Calculated properties

According to r2SCAN+rVV10, the reaction OH* + Si(nBu)(OH)3 → C4H11O3Si* + H2O (Si(nBu)(OH)3 = butyltrihydroxysilane) on non-crystalline SiO2 with 4.1 surface OH groups per square nanometer (1.45 nm² cell) (remark: this method missed its lab check on barriers; one patch of a glass that a learned potential made; the reference surface relaxed to a lower form; the slab has a lower form) has an E_TS relative to the separated reactants of -0.06 eV.